In7GaP8 in Cm, S substituting for P (site 5 of 8), 1 in 16
functional: DFT (r2SCAN)
energy of substitution: 0.24 eV

monoclinic Ag$_{4}$HgGe$_{2}$S$_{7}$ in Cc, #9, calcium substituting for silver (site 4 of 4), 1/8 substitution
functional: r²SCAN+D3(BJ)-ATM
remark: doubtful: it includes the strain energy of another functional's geometry
energy of substitution: -2.89 eV

tetragonal ZrGaSe in P4/nmm, #129, iodine substituting for selenium, 1/8 substitution
functional: DFT (PBEsol)
energy of substitution: 1.24 eV

rhombohedral Ti$_{3}$Ni$_{4}$ in R$\bar{3}$, #148, hafnium substituting for titanium, 1/12 substitution
functional: DFT (r2SCAN)
energy of substitution: -0.10 eV

hexagonal MgLaAg$_{2}$ in P6$_{3}$/mmc, #194, gold substituting for silver, 1/16 substitution
functional: PET-OMAD-S (machine-learned potential)
energy of substitution: -1.09 eV

tetragonal MgGa$_{2}$SnN$_{4}$ in I$\bar{4}$2m, #121, lead substituting for tin, 1/4 substitution
functional: SG4
energy of substitution: 2.03 eV

cubic CdSe in Fm$\bar{3}$m, #225, chromium substituting for cadmium, 1/27 substitution
functional: r²SCAN+rVV10
energy of substitution: -0.20 eV

monoclinic CaSc$_{2}$Zn$_{9}$ in C2/m, #12, gold substituting for zinc (site 2 of 3), 1/27 substitution
functional: r²SCAN+SOC
remark: doubtful: it includes the strain energy of another functional's geometry
energy of substitution: -0.59 eV

rhombohedral SrIr$_{2}$Zn in R$\bar{3}$m, #166, iron substituting for iridium, 1/16 substitution
functional: PET-OMat-S (machine-learned potential)
energy of substitution: 0.51 eV

trigonal Ni$_{2}$Ag$_{2}$In$_{5}$Bi in P3m1, #156, lead substituting for indium (6-fold site), 1/15 substitution
functional: AM05
remark: doubtful: it includes the strain energy of another functional's geometry
energy of substitution: 0.60 eV

orthorhombic Ba$_{2}$VN$_{3}$ in Cmcm, #63, carbon substituting for nitrogen (6-fold site), 1/18 substitution
functional: PET-OMat-S (machine-learned potential)
energy of substitution: 3.12 eV

monoclinic ordered Sc$_{2}$S$_{0.5}$Se$_{2.5}$ in C2/m, #12, phosphorus substituting for selenium (site 1 of 3), 1/15 substitution
functional: DFT (PBEsol)
remark: doubtful: it relaxed to a cell whose proportions differ from the given one's by over 8%
energy of substitution: 1.70 eV